DFT results

PBEsol predicts that monoclinic Te11Se [C2, no. 5] ((001)-plane biaxial strain: +1%) (remark: doubtful) has a strain energy per atom of 1.199 meV atom⁻¹.
BLYP gives Li2TaNbO6 [I4mm] (-0.75% biaxial strain in the (001) plane) a strain energy per atom of 1.208 meV atom⁻¹ and a direction-averaged in-plane stress σ_ip (positive for tension) of -1.754 GPa.
PET-OMat-S+D3(BJ) (machine-learned potential) gives tetragonal KNaNiF4 [I4mm, no. 107] (+2% uniaxial strain parallel to [110]) a strain energy per atom of 1.123 meV atom⁻¹ and a uniaxial tensile stress (negative in compression) of 1.260 GPa.
PET-OMat-S+D3(BJ) (machine-learned potential) gives monoclinic Sb4S3Te3 [C2/m, no. 12] (ε_biax = +2% in the (001) plane, all other strains zero) a strain energy per atom of 5.134 meV atom⁻¹ and a direction-averaged in-plane stress σ_ip (positive for tension) of 1.290 GPa.
SevenNet-l3i5 (machine-learned potential) gives rhombohedral TaNb3Co8 [R3m, no. 160] (+1.6% [0001] uniaxial strain, lateral dimensions fixed) a strain energy per atom of 3.201 meV atom⁻¹ and a uniaxial tensile stress (negative in compression) of 4.962 GPa.
PBE predicts that tetragonal Ba2ZrTiO6 [P4/mmm, no. 123] ((001)-plane biaxial strain: +2%) (remark: doubtful) has a strain energy per atom of 10.17 meV atom⁻¹.
PBE predicts that monoclinic CsLiH4SO5 [Cm, no. 8] ((001)-plane biaxial strain: +1.5%) has a strain energy per atom of 0.550 meV atom⁻¹ and a direction-averaged in-plane stress σ_ip (positive for tension) of 0.693 GPa.
GFN1-xTB (tight binding) predicts that zincblende aluminium arsenide [F-43m, no. 216] ((111)-plane biaxial strain: -1%) has a strain energy per atom of 1.778 meV atom⁻¹ and a direction-averaged in-plane stress σ_ip (positive for tension) of -1.335 GPa.
PBEsol predicts that rhombohedral GaBAs2 [R3m, no. 160] (ε_biax = +3% in the (0001) plane, all other strains zero) (remark: doubtful) has a strain energy per atom of 19.97 meV atom⁻¹.
GFN1-xTB (tight binding) gives tetragonal SiC3 [P-4m2, no. 115] ((001)-plane biaxial strain: +4.5%) a strain energy per atom of 50.65 meV atom⁻¹ and a direction-averaged in-plane stress σ_ip (positive for tension) of 20.61 GPa.
PBEsol gives Sr2MgWO6 [I4/m] (-1% biaxial strain in the (001) plane) a strain energy per atom of 2.130 meV atom⁻¹ and a direction-averaged in-plane stress σ_ip (positive for tension) of -2.560 GPa.
PBE gives trigonal Pb6S5Se [P-3m1, no. 164] ((0001)-plane biaxial strain: +3%) a strain energy per atom of 11.33 meV atom⁻¹ and a direction-averaged in-plane stress σ_ip (positive for tension) of 2.170 GPa.
r2SCAN gives orthorhombic silver copper selenide (AgCuSe) [Cmcm, no. 63] (shear strain of +1.8% between the [001] and [100] directions) a strain energy per atom of 0.204 meV atom⁻¹ and a σ_shear of 0.183 GPa.
SevenNet-0 (machine-learned potential) predicts that orthorhombic HfZr2TiO8 [C222, no. 21] ((001)-plane biaxial strain: +1.2%) has a strain energy per atom of 2.178 meV atom⁻¹ and a direction-averaged in-plane stress σ_ip (positive for tension) of 2.090 GPa.
PET-OMat-S (machine-learned potential) predicts that tetragonal TlGaBi2 [P4/mmm, no. 123] (+1.6% uniaxial strain parallel to [100]) has a strain energy per atom of 0.747 meV atom⁻¹ and a uniaxial tensile stress (negative in compression) of 0.517 GPa.
PBE gives an isolated sheet of HfBiCl (strained +2% along both in-plane axes) (remark: doubtful) a strain energy per atom of 7.218 meV atom⁻¹.
PBE gives trigonal Ga2AlP2As [P3m1, no. 156] (-1% uniaxial strain parallel to [1-100]) a strain energy per atom of 0.865 meV atom⁻¹ and a uniaxial tensile stress (negative in compression) of -1.202 GPa.
r2SCAN gives cubic scandium(III) nitride ((111)-plane biaxial strain: +3%) a strain energy per atom of 28.85 meV atom⁻¹ and a direction-averaged in-plane stress σ_ip (positive for tension) of 13.35 GPa.
PBE predicts that tetragonal LaYAl2O6 [I-42m, no. 121] (ε_biax = +3% in the (001) plane, all other strains zero) has a strain energy per atom of 21.69 meV atom⁻¹ and a direction-averaged in-plane stress σ_ip (positive for tension) of 10.30 GPa.
MACE-MPA-0 (machine-learned potential) gives gamma-Nb4N3 ((001)-plane biaxial strain: +2%) a strain energy per atom of 17.40 meV atom⁻¹ and a direction-averaged in-plane stress σ_ip (positive for tension) of 10.92 GPa.
MACE-MPA-0 (machine-learned potential) predicts that tetragonal Hf2CoPt3Si4 [P-4m2, no. 115] ((001)-plane biaxial strain: +3%) has a strain energy per atom of 16.09 meV atom⁻¹ and a direction-averaged in-plane stress σ_ip (positive for tension) of 5.202 GPa.
LDA gives orthorhombic Pb2TiHfO6 [Pmm2, no. 25] ((001)-plane biaxial strain: -3%) a strain energy per atom of 16.88 meV atom⁻¹ and a direction-averaged in-plane stress σ_ip (positive for tension) of -6.025 GPa.
PET-OMAD-S (machine-learned potential) gives monoclinic Ag3Cu3Sn2 [Pm, no. 6] ((001)-plane biaxial strain: +0.75%) a strain energy per atom of 0.401 meV atom⁻¹ and a direction-averaged in-plane stress σ_ip (positive for tension) of 0.542 GPa.
PBE gives orthorhombic GeSi4C4Sn [Imm2, no. 44] ((001)-plane biaxial strain: +1%) (remark: doubtful) a strain energy per atom of 2.270 meV atom⁻¹.
PBE gives Ga2AlP3 [I-4m2] (-2.4% biaxial strain in the (001) plane, other dimensions held) a strain energy per atom of 14.81 meV atom⁻¹ and a direction-averaged in-plane stress σ_ip (positive for tension) of -4.835 GPa.
PBE+D3(BJ) gives monoclinic NbW3S7Se [Pm, no. 6] (-1.5% uniaxial strain parallel to [010]) a strain energy per atom of 2.867 meV atom⁻¹ and a uniaxial tensile stress (negative in compression) of -3.439 GPa.
MACE-MPA-0 (machine-learned potential) gives rutile germanium(IV) oxide ((110)-plane biaxial strain: +1.5%) a strain energy per atom of 7.618 meV atom⁻¹ and a direction-averaged in-plane stress σ_ip (positive for tension) of 8.120 GPa.
PET-OMat-S (machine-learned potential) predicts that orthorhombic MnCoP [Pnma, no. 62] ((100)-plane biaxial strain: -1.5%) has a strain energy per atom of 5.787 meV atom⁻¹ and a direction-averaged in-plane stress σ_ip (positive for tension) of -5.585 GPa.
WC gives CdHgS2 [R3m] (-0.5% uniaxial strain along [11-20]) a strain energy per atom of 0.095 meV atom⁻¹ and a uniaxial tensile stress (negative in compression) of -0.243 GPa.
PET-OMat-S (machine-learned potential) gives Mg3Se2Te [P3m1] (+0.75% biaxial strain in the (0001) plane) a strain energy per atom of 0.685 meV atom⁻¹ and a direction-averaged in-plane stress σ_ip (positive for tension) of 0.493 GPa.
GFN1-xTB (tight binding) predicts that In3Al2P5 [R3m] (+2.4% biaxial strain in the (0001) plane, other dimensions held) has a strain energy per atom of 13.00 meV atom⁻¹ and a direction-averaged in-plane stress σ_ip (positive for tension) of 3.394 GPa.
EAM (force field) gives rhombohedral NiAg [R-3m, no. 166] ((11-20)-plane biaxial strain: +3%) a strain energy per atom of 15.51 meV atom⁻¹ and a direction-averaged in-plane stress σ_ip (positive for tension) of 5.657 GPa.